{"compound": "hexagonal cadmium monosulfide (101̄0) surface", "system": "slab thickness = 3.6 Å", "method": "PBE+D3(BJ)", "E_vac − E_CBM [eV]": 3.83, "measured": "CdS (P63mc): electron affinity 4.5 eV (n-type)"}
{"compound": "ZrWMo₂Si₄", "space_group": "Pmm2", "system": "point defect Sc_{W}, 1 of 4 replaced", "method": "r2SCAN+SOC", "remark": "doubtful: it includes the strain energy of another functional's geometry", "substitution energy [eV]": -1.30}
{"compound": "ordered PbS₀.₇₅Se₀.₂₅", "space_group": "R3̄m", "system": "point defect Br_{S} (site 2 of 2), 1 of 12 replaced", "method": "PBE", "calculated widest gap in the density of states around EF [eV]": 0.314, "calculated electronic gap between occupied and empty levels [eV]": 0.000}
{"compound": "In3Ga3As5P", "space_group": "Cm", "method": "HSE06", "calculated Eg [eV]": 0.59}